Simulation summary

1. ε-lutetium sesquisulfide, (0001) facet, 12.0 Å film: PBEsol CBM depth below vacuum 4.98 eV